First-principles data

hydrogenated amorphous SiC with 42 atomic percent hydrogen (simulated as Si40C44H60), reaction Si-Si + H2 → Si-H + H-Si of one molecule with one Si-Si bond, at one 2.41 Å bond picked as typical, with the attacked Si bonded to 3 C and 1 Si, and the leaving Si to 3 C and 1 Si at angles of 100°, 104° and 118° to the bond, at the transition state by r2SCAN+rVV10 (remark: the glass is a bond-switching model; other bonds change too; the highest of 4 saddles; the search may have missed a lower form) -> Bader charge on Si at the site of attack 2.70 e, QTAIM charge of the leaving Si atom 2.10 e, partial charge (Bader) on the attacking H of the molecule -0.68 e, partial charge (Bader) on the transferred H -0.44 e
amorphous gallium-zinc oxide (1:5 Ga:Zn), O atom (neighbours Zn at 1.86 Å (which has 3 O), Zn at 1.91 Å (4 O), Zn at 1.97 Å (4 O); 2.17 Å from the defect) at an O vacancy holding one H (charge 0; as H on metal; the missing O was bonded to 1 Ga and 3 Zn; nearest metals Ga at 1.7 Å, Zn at 2.2 Å, Zn at 2.3 Å, Zn at 2.7 Å and Zn at 3.3 Å) by LAK on r2SCAN geometries (remark: not checked against measurements; a learned potential made the glass; it may ionize in a larger cell; this form is never the stable one in HSE06) -> ¹⁷O a_iso -42.5 MHz, ¹⁷O HFC tensor principal value of least magnitude -24.1 MHz, intermediate-magnitude principal value of the ¹⁷O hyperfine tensor -24.5 MHz, ¹⁷O hyperfine principal value (largest in magnitude) -78.8 MHz
β-phase Ga2O3(-201) with an amorphous SiO2 overlayer, O atom (bonded to 2 Si at 1.60 to 1.61 Å with an angle of 139°; 5.6 Å into the amorphous SiO2 from the interface) in a stack by r2SCAN ΔSCF on HSE06 geometries (remark: atoms' shifts narrowly missed their lab check; one small model of the interface; includes this model's interface dipole) -> ΔEB(O 1s) relative to the average inside β-Ga2O3 1.47 eV
AlRu (space group Pm-3m), iron on a ruthenium site at an antiphase domain boundary lying on (110), with a shift of 1/2[1-11], after sliding sideways from the ideal structure by PBEsol on r2SCAN geometries (remark: not checked against measurements; this method finds another magnetic state) -> segregation energy at the site closest to the fault plane (negative = bound) 0.021 eV, ΔE_seg (most favorable site near the fault, negative = segregation favored) -0.020 eV
hydroxylated m-ZrO2(-111) surface (4.5 bridging OH/nm²), tricarbonyl(trimethylenemethane)ruthenium adsorbed on a full inhibitor layer of trimethoxy(propyl)silane (bound by Si(nPr)(OMe)3 + H* → SiC5H13O2* + CH4O; 2.3 per nm²), less one molecule per cell,, 1.33 nm² cell by optB88-vdW//r2SCAN+rVV10 (remark: not checked against measurements) -> molecular adsorption energy, E(surface + molecule) − E(surface) − E(molecule) -1.23 eV
a-TiO2 with an OH site density of 4.1 sites/nm², reaction Ru(tmm)(CO)3 → Ru(tmm)(CO)2* + CO (Ru(tmm)(CO)3 = tricarbonyl(trimethylenemethane)ruthenium) at a full inhibitor layer of bis(dimethylamino)dimethylsilane (bound by SiMe2(NMe2)2 + H* → SiC4H12N* + C2H7N; 2.0 per nm²), 1.46 nm² cell, gas at 10 Pa by transition-state theory on optB88-vdW//r2SCAN+rVV10 (remark: not checked against measurements; one patch of a glass that a learned potential made; with estimated vibrations) -> log10 of net reaction events per site per second at 150 °C, disregarding competing reactions -14.4, log10 of net reaction events per site per second at 250 °C, disregarding competing reactions -11.8, log10 of net reaction events per site per second at 350 °C, disregarding competing reactions -10.0
α-cristobalite SiO2(101) with 4.9 single silanols per nm², reaction O-SiMe2(NMe2)* + O3 → O-SiMe(NMe2)(CH2-OOOH)* (oxidant's insertion; following O-H* + SiMe2(NMe2)2 → O-SiMe2(NMe2)* + HNMe2; the grafted Si is bonded to one O of the surface), 1.63 nm² cell by rev-vdW-DF2//r2SCAN+rVV10 (remark: not checked against measurements) -> reaction energy with the separated reactants as the zero of energy, to the product -1.47 eV, reaction energy at the most stable site found, from separated reactants to product -1.81 eV
the aqueous reaction HF + Ge(OH)2(SiH3)2 → GeF(OH)2(SiH3) + SiH4, undissociated molecules at 1 mol/L in pure water, no explicit solvent by ωB97M-V/SMD//B3LYP-D4 (remark: checked against only a few measurements; the continuum hydrates HF too weakly) -> Gibbs free energy of reaction at 25 °C -73.9 kJ/mol, electronic reaction energy -66.2 kJ/mol
Ta in place of one Al atom in the top plane of the Al/Sc-terminated Al3Sc(111) surface by RPBE on rescaled rev-vdW-DF2 geometries (remark: the same calculation in rev-vdW-DF2 missed its lab check on pure metals) -> substitution energy of Ta for Al relative to bulk Ta and bulk Al 1.82 eV, E_segr from a like site at 4.9 Å depth to this site (negative if exothermic) 0.51 eV
N4Si3, N recoil, β-Si3N4 structure, on a threefold axis, bonded to 3 Si, 182-atom cell at 0 K, kicked along [-0.01 0.26 -0.26 -1], 64° from pointing at a bonded neighbour, on a line that passes 1.5 Å from the N atom 2.4 Å ahead, one trajectory after a recoil of 17.2 eV by r2SCAN molecular dynamics -> final number of nitrogen vacancies (V_N) 1, final number of silicon vacancies (V_Si) 0.00, total number of atoms left in interstitial, off-lattice or antisite positions 2, number of atoms that replaced another atom of the same element 1, final PKA displacement 2.8 Å
interstitial H near the SiO2/Al0.25Ga0.75N interfaces on both polar faces, 4.8 Å into the Al0.25Ga0.75N from interface 2, the N face, (000-1), of Al0.25Ga0.75N against SiO2, bonded to 1 N at charge +1, bonded to 2 Al + 1 Ga at charge -1 by DFT-HSE06 (remark: one site in one model; this method missed its lab check) -> Et − Ev (+1/-1), Al0.25Ga0.75N 2.95 eV, trap level (+1/-1) below EC of Al0.25Ga0.75N 0.77 eV, (+1/-1) charge transition level above the VBM of amorphous SiO2 3.90 eV, thermodynamic transition level (+1/-1), energy below the conduction band minimum of amorphous SiO2 3.58 eV
OZr3 (space group P6_322), r2SCAN structure by LAK -> resistivity–mean free path product for transport along a, constant-λ approximation 38.4 ×10⁻¹⁶ Ω m², resistivity–mean free path product for transport along c, constant-λ approximation 12.1 ×10⁻¹⁶ Ω m², ρ·λ (constant-MFP model, with ρ taken as 3/Tr σ) 22.3 ×10⁻¹⁶ Ω m²
gaseous TeEt2, name: diethyltellurium by PBE0-D3(BJ)//ωB97X-D3(BJ) (remark: not checked against measurements; the ion is at best metastable) -> adiabatic electron affinity (AEA) with the anion as a loose complex of fragments -0.27 eV, VDE of the anionic complex of weakly interacting fragments 1.79 eV
single gas-phase pair of neutral Xe and Hg atoms, lowest electronic state found, spin-unrestricted by scalar-relativistic r2SCAN -> number of spin-up minus spin-down electrons with the atoms 1.5 Å apart 0.00, number of spin-up minus spin-down electrons with the atoms 1.6 Å apart 0.00, number of spin-up minus spin-down electrons with the atoms 1.8 Å apart 0.00, number of spin-up minus spin-down electrons with the atoms 2 Å apart 0.00, number of spin-up minus spin-down electrons with the atoms 2.2 Å apart 0.00, number of spin-up minus spin-down electrons with the atoms 2.4 Å apart 0.00
amorphous In2O3, In atom (neighbours O at 2.09, 2.23, 2.24, 2.34 and 2.58 Å; H at 1.83 Å; nearest metal In at 3.19 Å; 1.83 Å from the defect) at an O vacancy holding one H (charge -1; as H on metal; the missing O was bonded to 3 In; nearest metals In at 1.4 Å, In at 1.9 Å, In at 2.3 Å, In at 3.1 Å and In at 3.8 Å) by HSE06 on r2SCAN geometries (remark: such values missed their lab check, which had only other elements; a learned potential made the glass; metals trap two of the electrons, and in HSE06 such forms are almost never as stable as charge +1; the sign means little, as η is near 1) -> nuclear quadrupole interaction constant C_Q(¹¹⁵In) 335 MHz, quadrupolar asymmetry 0.86
amorphous InGaZnO4 with a low mass density of 4.75 g cm⁻³, O atom (bonded to 1 In and 2 Ga at 1.81 to 2.05 Å), defect-free, quenched sample 1 by DFT-r2SCAN (remark: such values missed their lab check; a learned potential made the glass) -> ¹⁷O quadrupolar coupling constant C_Q 4.39 MHz, quadrupolar asymmetry 0.60
amorphous indium-zinc oxide (1:1 In:Zn), In atom (neighbours O at 2.09, 2.11, 2.18 and 2.53 Å; nearest metal Zn at 3.16 Å; 2.14 Å from the defect) with the most spin in its sphere at an O vacancy (charge +1; the missing O was bonded to 3 In and 1 Zn; nearest metals In at 2.1 Å, In at 2.5 Å, Zn at 2.6 Å, In at 2.9 Å and Zn at 3.4 Å) by DFT-r2SCAN (remark: a learned potential made the glass; it may ionize in a larger cell; this form is never the stable one in HSE06) -> s-projected atomic spin population (PAW sphere) 0.128 electrons, l = 1 projected spin population in the atom's PAW augmentation sphere 0.071 electrons, d-orbital spin population in the atom's PAW sphere -0.001 electrons
the asymmetric 64° grain boundary (8 -9 1 12)/(3 2 -5 -18) in hcp Ru by LAK + Landauer transport (remark: the same calculation in r2SCAN missed its lab check; a form of nearly equal energy has another resistance) -> areal resistance 0.699 fΩ m², 1 − T̄ for electrons incident from the (8 -9 1 12) grain (T̄ = mean transmission probability) 53.8 %, 1 − T̄ for electrons incident from the (3 2 -5 -18) grain (T̄ = mean transmission probability) 55.7 %, G/A (Landauer) 0.7837 ×10¹⁵ S/m²
clean (110) facet of Mo, reaction InMe3 → InCH3* + CH3* + CH3* (in which further bonds part too; InMe3 = trimethylindium), 1.12 nm² cell by optB88-vdW//r2SCAN+rVV10 (remark: not checked against measurements; other bonds change too) -> ΔE, separated reactants → adsorbed products -3.86 eV
loss of one H atom from adsorbed HCOOH to the Ir(111) surface, leaving HCOO* and H*, at a fluorine precoverage of 11.6 atoms per nm², 1.03 nm² cell by harmonic transition-state theory on r2SCAN+rVV10//rev-vdW-DF2 (remark: the same calculation in rev-vdW-DF2 missed its lab check on clean surfaces' barriers; the barrier may be too high, as the path starts above the reactants' lowest state; any barrier to entering the layer is left out) -> base-10 logarithm of the reaction probability per incident gas molecule at 300 °C, if not blocked by the layer 0.0
Au (space group Fm-3m), freestanding 0.95-nm-thick (111)-oriented thin film, 4 atomic layers, 300 K, current along [1-21] by PBEsol + non-self-consistent spin-orbit coupling on rescaled r2SCAN geometries (remark: not checked against measurements) -> G_ball/W 10.7 G₀/nm, ballistic conductance per unit cross-sectional area 0.880 ×10¹⁵ S/m², ratio of ballistic conductance per cross-sectional area to that of the bulk 0.996, electrical conductivity normalized to the bulk value for the same constant relaxation time 1.01
LuPPt (space group P-6m2), r2SCAN structure by HSE06 + Boltzmann transport with a constant mean free path (remark: the same calculation in r2SCAN missed its lab check; the lattice has imaginary phonons at 295 K in one or more functionals) -> apparent charge-carrier density from the modulus of the mean Hall constant at 295 K 1.75 ×10²² cm⁻³, μH/λ at 295 K (mean free path λ in nm) 2.10 cm²/(V s)
polar o-phase of HfO2 (Pca2₁), (101) film at +3% biaxial strain by r2SCAN+rVV10 -> Hf effective coordination number 6.6, mean Hf bond length 2.144 Å, O effective coordination number 3.4, mean O bond length 2.145 Å
I loss from SiHI* to give SiH* and I* on Si-terminated C49-TiSi2(021) (a axis shortest, b axis longest) by optB88-vdW//rev-vdW-DF2 (remark: not checked against measurements) -> reaction energy for separately adsorbed reactants and products -0.67 eV